DFT results

Formula, Space group, System, Functional, WF [eV]
Pb2CdS3, Imm2, "(100) surface, 6.3 Å film", DFT (LDA), 4.61
hexagonal AuBaO₂(112̄0) slab, P6₃/mmc, d_slab = 8.4 Å, DFT-PBEsol, 4.57